DFT results

| formula | symmetry | functional | result |
|---|---|---|---|
| GdMgAu2 | P4/mmm | DFT (PBE) | formation energy -0.66 eV per atom |
| monoclinic ordered Cs$_{0.2}$Rb$_{0.8}$Br | C2/m, monoclinic | r2SCAN+rVV10 | calculated band gap 4.39 eV |
| rhombohedral magnesium gallium nitride Mg$_{3}$GaN$_{3}$ | R3m, rhombohedral | DFT (r2SCAN) | density 3.62 g/cm³; energy above competing phases 49 meV/atom; cohesive energy 3.99 eV/atom |
| trigonal NO$_{2}$ | P3$_{1}$, trigonal | r2SCAN+D4 | calculated band gap 2.22 eV |
| tetragonal Mn-Bi compound MnBi$_{2}$ | I4/mcm, tetragonal | DFT (PBE) | volume 24.5 Å³ per atom |
| Mn2Co4GaP | I41/amd | DFT (r2SCAN) | volume 11.1 Å³ per atom |
| trigonal Eu$_{2}$H$_{3}$Br | P-3m1, trigonal | DFT (r2SCAN) | density 6.36 g/cm³; energy above competing phases -2 meV/atom; cohesive energy 3.24 eV/atom |
| tetragonal Ba$_{3}$Fe$_{2}$PoO$_{5}$ | P4/mmm, tetragonal | DFT (r2SCAN) | largest atomic moment 3.57 μB; magnetisation 0.00 T; size of the spin polarisation at Fermi level 0.0 %; lead of parallel spins over the best other order -254 meV per magnetic atom |
| hexagonal Rb$_{2}$GeF$_{6}$ | P6$_{3}$mc, hexagonal | DFT (r2SCAN) | electronic permittivity by r2SCAN 2.02 |
| L21 MgNi$_{2}$Sn | - | DFT (PBEsol) | formation energy -0.29 eV per atom |
| hexagonal lanthanum titanium germanide LaTiGe$_{3}$ | P6$_{3}$/mmc, hexagonal | DFT (r2SCAN) | density 6.58 g/cm³; energy above competing phases -55 meV/atom; cohesive energy 4.83 eV/atom; states at Fermi level 0.25 per eV per atom |
| CsTlBa2I6 | Pmn21 | DFT (PBE) | net magnetic moment 0.00 μB per atom |
| KMnFeF7 | C2/c | r2SCAN+U | largest atomic moment 3.99 μB; magnetisation 0.00 T; lead of parallel spins over the best other order -24 meV per magnetic atom |
| tetragonal europium chromium silicide EuCr$_{2}$Si$_{2}$ | I4/mmm, tetragonal | DFT (r2SCAN) | shear modulus 61.8 GPa; Young's modulus 148 GPa |
| triclinic Be$_{2}$C$_{3}$N$_{6}$H$_{3}$(NH$_{2}$) | P1, triclinic | DFT (PBE) | net magnetic moment 0.00 μB per atom |
| tetragonal iron niobium oxide FeNbO$_{4}$ | P-42$_{1}$m, tetragonal | r2SCAN+U | net magnetic moment 0.00 μB per atom |